First-principles data

diffusion of the pair of substitutional Cl and a vacancy on Si sites along the Σ5 (310)[001] symmetric tilt grain boundary in fluorite NiSi2 was studied in RPBE (remark: not checked against measurements), where its E_segr vs the same defect in bulk NiSi₂ (<0 = bound) equals -0.98 eV.

Within DFT (r2SCAN), diffusion of the interstitial O along the coincidence interface of Si-terminated NiSi2(111) with Si-terminated 3C-SiC(111) (commensurate 9:13 interface supercell, rotated 13.9°, SiC strained 2.9%/2.9%) (remark: this method missed its lab check; an idealized interface) is found to have an E_segr vs the same defect in bulk NiSi₂ (<0 = bound) of -2.30 eV.

diffusion of the interstitial O along the coincidence interface of Si-terminated NiSi2(111) with N-terminated TiN(111) (matched at 7:12 surface cells, rotated by 10.9°, TiN strained by -2.8% and -2.8%) was studied in RPBE (remark: the same calculation in r2SCAN missed its lab check; an idealized interface; some host atoms leave their sites in the lowest form), where its E_segr vs the same defect in bulk NiSi₂ (<0 = bound) equals -1.65 eV.

diffusion of the interstitial H along the coincidence interface of Si-terminated NiSi2(111) with Ta-terminated WC-type TaN(0001) (commensurate 7:12 interface supercell, rotated 10.9°, TaN strained -1%/-1%) was studied in RPBE (remark: the same calculation in r2SCAN missed its lab check; an idealized interface), where its E_segr vs the same defect in bulk NiSi₂ (<0 = bound) equals -1.75 eV.